Compound, Case, Functional, Remark, Result
amorphous InGaZnO4 with a low mass density of 5.53 g cm⁻³, "In atom (bonded to 6 O; 2.87 Å from the defect) at interstitial H (charge +1; as a hydroxyl; nearest metals Zn at 2.3 Å, Ga at 2.5 Å, In at 2.6 Å, Zn at 2.8 Å and In at 2.9 Å)", r2SCAN, "not checked against measurements; a learned potential made the glass; without the cell's charged background, about 0.2 eV higher per unit of positive charge; with the core hole its sign may differ", "In 1s binding energy shift without final-state effects, relative to the In average in the defect-free film 0.23 eV; In 1s binding energy shift without final-state effects, relative to the same atom in the absence of the defect 0.39 eV"
"methylated amorphous SiO2 (a model of SiOCH), with 2.8 Si-CH3 and 1.4 OH per nm²", "reaction OH* + phenol → OPh* + H2O, 1.45 nm² cell", ωB97M-V//r2SCAN+rVV10, not checked against measurements; one patch of a glass that a learned potential made; the slab may have a lower form, ΔE_r for forming the adsorbed products from the non-interacting reactants -0.67 eV; E(separated products) − E(separated reactants) -0.38 eV; energy of desorption of the volatile product 0.29 eV